DFT results

| Formula | Space group | System | Method | Remark | Isotropic hyperfine parameter a(⁶⁹Ga) [MHz] | ⁶⁹Ga anisotropic hyperfine parameter b (A∥ = a + 2b) [MHz] |
|---|---|---|---|---|---|---|
| wurtzite GaN | No. 186 | molybdenum interstitial, charge +3, spin 3/2, about Cs symmetry, nucleus: Ga with 4 N at 1.93 to 2.00 Å, 3.68 Å from the atom with the most spin, mean of 2 alike | DD-PBE0 on HSE06 geometries | the isotropic part lacks core polarization | 16.7 | 1.46 |
| β-Ga₂O₃ | - | molybdenum substituting for gallium, charge +2, spin 1/2, on the Ga site with 6 O at a mean 2.00 Å, about Cs symmetry, nucleus: Ga with 4 O at 1.82 to 1.91 Å, 3.52 Å from the atom with the most spin, mean of 2 alike | PBEsol on HSE06 geometries | the isotropic part lacks core polarization | 12.5 | 0.85 |